DFT results

Mo3HfCN3 [P4mm] was studied in HISS, where its computed electronic band gap equals 0.00 eV.